{"compound": "diarsenic triselenide", "space_group": "C2/m, No. 12", "system": "boron on the selenium site (B_Se), at the 4i position with 3 As nearest neighbours at 2.59 Å on average", "method": "DD-RSH-CAM", "remark": "this charge state isn't settled", "B–Se nearest-neighbour bond length for charge +1 [Å]": 1.90, "off-centre displacement of the B atom at charge +1 [Å]": 0.45, "B–Se nearest-neighbour bond length for charge -2 [Å]": 1.94, "off-centre displacement of the B atom at charge -2 [Å]": 0.43}
{"compound": "orthorhombic diantimony triselenide", "system": "boron on the antimony site (B_Sb), 4c site, 6-fold coordinated by selenium, average site–Se distance 2.95 Å", "method": "r2SCAN+rVV10", "B–Se nearest-neighbour bond length for charge 0 [Å]": 1.96, "off-centre displacement of the B atom at charge 0 [Å]": 1.31, "B–Se nearest-neighbour bond length for charge -2 [Å]": 1.93, "off-centre displacement of the B atom at charge -2 [Å]": 1.77}
{"compound": "cubic zinc selenide", "system": "B incorporated on the Zn sublattice", "method": "DD-RSH-CAM", "B–Se nearest-neighbour bond length for charge +1 [Å]": 2.12, "off-centre displacement of the B atom at charge +1 [Å]": 0.02, "B–Se nearest-neighbour bond length for charge -1 [Å]": 2.03, "off-centre displacement of the B atom at charge -1 [Å]": 1.23}
{"compound": "2H-molybdenum(IV) selenide", "system": "boron on the molybdenum site (B_Mo)", "method": "DD-RSH-CAM", "B–Se nearest-neighbour bond length for charge -2 [Å]": 2.02, "off-centre displacement of the B atom at charge -2 [Å]": 0.87}
{"compound": "ordered GeSe₀.₇₅S₀.₂₅", "space_group": "P-1, No. 2", "system": "boron on the selenium site (B_Se), chemically ordered alloy, 2i site, 3 Ge neighbors, mean bond length 2.56 Å", "method": "DD-RSH-CAM", "remark": "this charge state isn't settled", "B–Se nearest-neighbour bond length for charge +3 [Å]": 2.01, "off-centre displacement of the B atom at charge +3 [Å]": 3.16, "B–Se nearest-neighbour bond length for charge +1 [Å]": 2.09, "off-centre displacement of the B atom at charge +1 [Å]": 1.28, "B–Ge nearest-neighbour bond length for charge -1 [Å]": 2.08, "off-centre displacement of the B atom at charge -1 [Å]": 0.29}
{"compound": "2H-tungsten(IV) selenide", "system": "boron on the tungsten site (B_W)", "method": "HSE", "B–Se nearest-neighbour bond length for charge 0 [Å]": 2.03, "off-centre displacement of the B atom at charge 0 [Å]": 0.90, "B–Se nearest-neighbour bond length for charge -1 [Å]": 2.04, "off-centre displacement of the B atom at charge -1 [Å]": 0.87, "B–Se nearest-neighbour bond length for charge -2 [Å]": 2.02, "off-centre displacement of the B atom at charge -2 [Å]": 0.84}
{"compound": "orthorhombic germanium(II) selenide", "system": "boron on the selenium site (B_Se)", "method": "r2SCAN+rVV10", "remark": "this charge state isn't settled", "B–Se nearest-neighbour bond length for charge +3 [Å]": 1.99, "off-centre displacement of the B atom at charge +3 [Å]": 1.56, "B–Ge nearest-neighbour bond length for charge 0 [Å]": 2.12, "off-centre displacement of the B atom at charge 0 [Å]": 1.13, "B–Ge nearest-neighbour bond length for charge -2 [Å]": 2.11, "off-centre displacement of the B atom at charge -2 [Å]": 0.27}